Simulation summary

Formula & Space group & System & Functional & Remark & Result \\
\hline
(101) surface of α-cristobalite SiO$_2$ with a single-silanol density of 4.9 nm⁻² & - & etch step (*O)3Si(CH3) + H2O(g) → (*O)3Si(OH) + CH4(g) (H2O replacing CH3), 1.63 nm² supercell & RPBE//r²SCAN+rVV10 & r2SCAN+rVV10 missed its lab check on barriers & E(TS) − E(adsorbed reactants) 2.48 eV; energy of the transition state with respect to the infinitely separated reactants 2.10 eV; E$_a$,rev (from adsorbed products) 3.07 eV \\
MoP & P-6m2 & H trapped at a vacancy of P, H next to 3 Mo and 1 P & r²SCAN & - & H LVM energy (lowest of 3 modes, fixed host) 71 meV; H vibrational energy ħω (middle of three modes, frozen host lattice) 71 meV; ħω_max of the three H modes (fixed host) 110 meV \\
Si–N bond cleavage in Si(CH$_3$)(OH)$_2$-NHSiH$_3$ (a cluster model of SiCN) by F⁻ in aqueous solution & - & extra explicit waters: 3, etchant: 1 M, mechanism: associative & r²SCAN-D4/SMD//B3LYP-D4 & this method missed its lab check; the change with temperature is unreliable; ωB97M-V's Si-N barriers are far below those from measured etch rates & decadic logarithm of the Eyring–Polanyi rate per bond in s⁻¹ at 80 °C with etchant at 1 mol dm⁻³ 1.5 \\
Co (cobalt metal) & P6$_3$/mmc & decohesion at a (0001) layer of scandium atoms substituting for cobalt, Sc areal density 4.78 nm⁻², i.e. 1 per 4 in-plane primitive cells, uncharged cell, interlayer spacing 1.98 Å at the cut & r²SCAN on rescaled PBEsol geometries & not checked against measurements & relaxed W$_{sep}$ (total for the two surfaces) 3.36 J/m^2 \\
reaction Co(acac)* → Co(CH3C(O)CHC(CH2)O)* + H* on Co/Si-terminated CoSi(100) & - & acac: acetylacetonate & rev-vdW-DF2 & this method puts whole depositions too far uphill & reaction energy with each species adsorbed separately 0.19 eV \\
step in which adsorbed CHC and adsorbed O react to give adsorbed C2 and adsorbed OH on Mo(110) & - & - & r²SCAN+rVV10//rev-vdW-DF2 & the same calculation in rev-vdW-DF2 missed its lab check & activation barrier with respect to the separately adsorbed reactants 1.76 eV \\
AlMe2Cl adsorbed on GaAs(100)-(2×2), ending in As-S pairs & - & coverage 0.78 × 10¹⁴ cm⁻², molecular state & HSE06-D3//r²SCAN+rVV10 & not checked against measurements; counts from the monomer, though the vapour can be largely dimers & adsorption energy (negative if bound) -1.45 eV \\
ZrBeSi & P6$_3$/mmc & after r2SCAN structural relaxation & r²SCAN with spin–orbit coupling & - & resistivity–mean free path product for transport along a, constant-λ approximation 46.4 ×10⁻¹⁶ Ω m²; ρλ along the c axis at constant λ 41.6 ×10⁻¹⁶ Ω m²; ρ·λ (constant-MFP model, with ρ taken as 3/Tr σ) 44.7 ×10⁻¹⁶ Ω m² \\
gaseous MoCl2(CO)2⁺ & - & doublet, cation of: dicarbonyldichloromolybdenum & ωB97X-D3(BJ) & - & zero-point energy E$_{ZP}$ 0.509 eV; lowest normal-mode frequency (harmonic) 30 cm-1; highest harmonic frequency 2280 cm-1 \\
gas-phase dissociative electron attachment e⁻ + CF3OCF=CF2 → CF2CFO + CF3⁻ & - & parent molecule: perfluoro(methyl vinyl ether) & B2GP-PLYP-D3(BJ)//ωB97X-D3(BJ) & not checked against measurements & minimum energy thermochemically required for the reaction at 0 K 0.59 eV \\
one extra H2O molecule (intact or dissociated into two OH groups) in amorphous In-Ga-Zn-O (In:Ga:Zn = 3:1:1) & - & at a site beside a void where it rests at charge 0 as two hydroxyls, with O bonded to In at 2.15 Å, In at 2.18 Å, Zn at 2.24 Å, and O bonded to In at 2.12 Å, In at 2.29 Å, Fermi level at the conduction band minimum, against water vapour & HSE & a learned potential made the glass; not checked against measurements, and a related check on crystals missed; without dispersion; one site in one model & E^f (q = 0) -1.14 eV \\
amorphous TiO2 with 4.1 OH per nm² & - & reaction O-H* + Mo(PhEt)2 → O-Mo(PhEt)(PhEt·H)* (Mo(PhEt)2 = bis(ethylbenzene)molybdenum), 1.46 nm² cell, gas at 10 Pa & transition-state theory on r²SCAN+rVV10 & this method missed its lab check on sticking probabilities; a lower path may exist; a spin crossing wasn't calculated; a structure isn't fully relaxed; an electron probably moves on adsorption; its electronic state is in doubt; one patch of a glass that a learned potential made; the adsorbed molecule is an ion; the path was followed in a higher electronic state & Arrhenius activation energy at 250 °C, relative to the adsorbed state 1.41 eV; log10 of the prefactor of the reaction from the adsorbed state in s⁻¹ at 250 °C 12.4; common logarithm of the forward reaction rate coefficient (per second, from the adsorbed state) at 250 °C -1.2; lg(r$_f$ / s⁻¹) per site, reverse reaction excluded, T = 250 °C -1.3 \\
the reaction TiHF3* + H* → TiF3* + H2* on Al-terminated γ-TiAl(110) & - & - & RPBE//rev-vdW-DF2 & the saddle is only one stage's, and another may be higher; DFT didn't follow the whole path & activation barrier with respect to the separately adsorbed reactants 1.26 eV \\
gas-phase reaction RuCpEt(CO)2 + HF → RuEtF(CO)2 + CpH & - & - & transition-state theory on ωB97M(2)//PBE0-D3(BJ) & not checked against measurements; the saddle lies below the separated products; the barrier from the reactants' complex may be much higher & log10 of the pseudo-first-order rate constant in s⁻¹ at 100 Pa of co-reactant and 200 °C -11.0; log10 of the pseudo-first-order rate constant in s⁻¹ at 100 Pa of co-reactant and 300 °C -8.6; log10 of the pseudo-first-order rate constant in s⁻¹ at 100 Pa of co-reactant and 400 °C -7.0 \\
amorphous InGaZnO$_4$ & - & mean spectrum of 8 random O atoms, no defects, quench #6, broadening = 1 eV, energy calibrated to expt. ZnO peak & r²SCAN with a full core hole & not checked against measurements; a learned potential made the glass & peak photoabsorption cross section in the single-peaked O K-edge spectrum 1.04 Mb \\
GaN (gallium mononitride) & - & interstitial tungsten atom (W$_{i}$), energetically preferred configuration in each charge state & HSE & it may have changed its form; not checked against measurements & formation energy at -2% (001) biaxial strain relative to the unstrained crystal, charge state +3, Fermi level at the valence band maximum 1000 meV \\
outward migration of carbon at the Al/Sc-terminated (111) surface of Al$_3$Sc & - & absorbed C (up to 2.15 Å deep) to adsorbed, each in its lowest-energy site, 1.1 atoms/nm² & rev-vdW-DF2 + harmonic transition-state theory & not checked against measurements & log₁₀(k/s⁻¹) at 200 °C 0.4; log₁₀(k/s⁻¹) at 300 °C 2.7; log₁₀(k/s⁻¹) at 400 °C 4.2 \\
bare Cu(111) & - & reaction [C4H9S]* + MoO2Cl2 → Cl* + [C4H9S]MoO2Cl at a full inhibitor layer of butanethiol (bound by BuSH → C4H9S* + ½ H2; 6.1 per nm²), 1.48 nm² cell, gas at 10 Pa & transition-state theory on optB88-vdW//r²SCAN+rVV10 & not checked against measurements; a lower path may exist; from a constrained structure, not a true saddle; with estimated vibrations & Arrhenius activation energy at 400 °C, relative to the adsorbed state 2.31 eV; common logarithm of the forward reaction rate coefficient (per second, from the adsorbed state) at 400 °C -5.1; log10 of the reactive sticking coefficient at 400 °C -17.8 \\
sinoite (disilicon dinitride oxide) & - & silicon-site boron (B$_{Si}$), charge 0, spin 1/2, about C1 symmetry, nucleus: N with 1 B at 1.70 Å and 2 Si at 1.79 to 1.81 Å, with the most spin & HSE & - & isotropic hyperfine parameter A$_{iso}$ of ¹⁴N 29.9 MHz; dipolar hyperfine coupling T of ¹⁴N (A∥ = A$_{iso}$ + 2T) 37.9 MHz; C$_Q$(¹⁴N) 3.94 MHz; EFG asymmetry parameter η 0.04; Voronoi spin population of the atom 0.796 electrons; integrated s spin density inside the atomic PAW sphere 0.021 electrons \\
amorphous In-Ga-Zn oxide (In:Ga:Zn = 1:4:1) & - & O atom (bonded to 2 In and 1 Ga at 1.89 to 2.20 Å), defect-free, quenched sample 2 & r²SCAN with semicore states & such values missed their lab check; a learned potential made the glass & oxygen-17 quadrupolar coupling C_Q 5.21 MHz \\
CH$_3$CH(CH$_3$)O overlayer on TiN(100) with both N and Ti exposed & - & 1.07 nm² surface supercell & optB88-vdW//rev-vdW-DF2 & not checked against measurements; the surface itself rearranges; at best metastable in rev-vdW-DF2; a forced packing, past saturation & ΔE$_f$ per adsorbate at θ = 8.4 nm⁻² (ref. CH$_4$(g), H$_2$O(g), H$_2$(g)) 3.39 eV \\
the gas-phase dissociation AlCl(NH2)⁺ → Al(NH2)⁺ + Cl & - & - & ωB97M-V//ωB97X-D3(BJ) & not checked against measurements & 0 K dissociation energy 4.49 eV \\
TiSi$_2$(111) surface reaction Si$_3$H$_8$* → SiH$_3$SiH$_2$SiH$_2$* + H* (C54 structure, Si-terminated slab, 10.3 at./nm² of preadsorbed Cl) & - & 1.36 nm² surface supercell & harmonic transition-state theory on RPBE//rev-vdW-DF2 & the surface itself rearranges; the layer rearranges into a lower form than its reference; an adsorbed state may be short-lived; it may split as it lands; the layer has a lower arrangement that the search missed; counts from the reactant's rearranged layer; the top may be too high, as its layer is in a higher form than the reactant's; may include a further rebuilding of the surface; the reactant is unbound in this method, so this means little & lg(k$_{fwd}$/s⁻¹) at 200 °C -18.7; lg(k$_{fwd}$/s⁻¹) at 300 °C -13.3; lg(k$_{fwd}$/s⁻¹) at 400 °C -9.6 \\
the gas-phase dissociative electron attachment e⁻ + PbF → Pb + F⁻ & - & - & r²SCAN-D4//ωB97X-D3(BJ) & not checked against measurements; an atom's spin-orbit lowering may be too small & minimum energy thermochemically required for the reaction at 0 K 0.90 eV \\
Ni(EtCp)2 adsorbed on hydroxylated α-Al2O3(0001), with 15.3 bridging OH per nm² & - & coverage 0.73 per nm², intact & HSE06-D3//r²SCAN+rVV10 & not checked against measurements & adsorption energy (negative if bound) -1.11 eV \\
pristine Ru(0001) & - & C atom (in CO; bonded to O, and to Ru of the surface) of reacted CoCp(CO)2 (split into C6H5CoO (on Ru) and CO (on Ru)), adsorbate coverage of 0.99 per nm² & r²SCAN on r²SCAN+rVV10 geometries & other products may be lower & Bader effective charge of carbon in the ground state 0.87 e; final-state Bader charge of C, including the core-hole charge 0.21 e; Bader electrons gained by the adsorbate upon core-hole creation (overestimates the charge transfer) 1.12 \\
CsCl-type NiAl(110) / 4 atomic planes of W2N (fcc metal with ordered N in half of its octahedral holes)(001) / CsCl-type NiAl(110) junction & - & bottom layer first, near-coincidence cell with 3, 2 and 3 surface unit cells, strain no more than 3.7%, twist angles between neighbouring crystals' close-packed directions θ$_1$ = 11°, θ$_2$ = 11° & r²SCAN & an idealized interface & net Bader charge on the lower NiAl per unit interface area 1.4 e/nm²; Bader charge transfer per unit area, W$_2$N (positive when the W$_2$N donates electrons) -2.8 e/nm²; Bader net charge per unit area, upper NiAl 1.4 e/nm² \\
the gas-phase reaction NbF4(hmds) → NbF4 + hmds & - & hmds: bis(trimethylsilyl)amido & ωB97M-V//PBE0-D3(BJ) & not checked against measurements & bond dissociation enthalpy at 298 K 375.4 kJ mol⁻¹; ΔG$_{rxn}$ at 298 K and 1 bar 307 kJ mol⁻¹; ΔG$_{rxn}$ at 500 K and 1 bar 260 kJ mol⁻¹; ΔG$_{rxn}$ at 700 K and 1 bar 214 kJ mol⁻¹ \\
amorphous mixed oxide of indium, gallium and zinc in the atomic proportions 5:1:6 & - & O atom (bonded to 4 Zn; 3.29 Å from the defect) at an O vacancy (charge 0; the missing O was bonded to 2 In and 2 Zn; nearest metals In at 1.4 Å, Zn at 2.2 Å, Zn at 2.6 Å, Zn at 2.6 Å and In at 2.7 Å) & r²SCAN & such values missed their lab check; a learned potential made the glass; the sign means little, as η is near 1 & oxygen-17 quadrupolar coupling C_Q -2.86 MHz; EFG asymmetry parameter η 0.91 \\
4H-SiC(000$\bar{1}$) with single-bilayer steps and hydrogen passivation everywhere but the reaction site & - & reaction AlCl3(g) → AlCl2* + Cl* (dissociative adsorption) at two neighbouring atoms of a step's edge (bare Si and bare Si), surface cell area 2.62 nm² & r²SCAN+rVV10 & a structure isn't fully relaxed; its electronic state is in doubt & zero-point energy correction to the adsorption energy before reaction 0.06 eV \\
Mo-doped polar orthorhombic (Pca2_1) HfO$_2$ with Mo on 12.5% of the cation sites and compensating vacancies on 6.25% of the cation sites & - & stress-free, one Hf$_{26}$Mo$_4$O$_{64}$ SQS, monodomain, 1 = long axis, 3 = polarization direction with fluorite as the nonpolar reference & r²SCAN+rVV10 & not checked against measurements & e31 piezoelectric coefficient -3.13 C m⁻²; e32 piezoelectric coefficient -2.33 C m⁻²; e15 piezoelectric coefficient -0.68 C m⁻²; e24 piezoelectric coefficient 0.49 C m⁻² \\
adsorbate-free AlAs(110) & - & reaction Al(CH3)3(g) → Al(CH3)2* + CH3* (dissociative adsorption; Al(CH3)2 goes to the As atom and CH3 to the Al atom) at two bonded surface atoms (bare Al and bare As), surface cell area 1.36 nm² & RPBE//r²SCAN+rVV10 & not checked against measurements & adsorption energy prior to reaction, negative for binding -0.31 eV; energy of reaction, from isolated reactants to product -0.36 eV \\